First-principles data

formula & space group & functional & remark & highest phonon wavenumber at q = 0 (without LO–TO splitting) [cm^-1] \\
\hline
In$_2$B$_2$N$_3$As & Pmm2 & PET-OMat-S (machine-learned potential) & without LO-TO splitting & 918 \\